Computed values

When the ligand transfer F* + Al(CH3)3 → CH3* + AlF(CH3)2, which hands CH3 to a top Sc atom (originally bonded to 5 F; already with 1 CH3 in place of as many F) on ScF3(100), fivefold site (1.62 nm² cell) is calculated with r2SCAN+rVV10, the bond length of the newly formed C–Sc bond in the product state is 2.38 Å.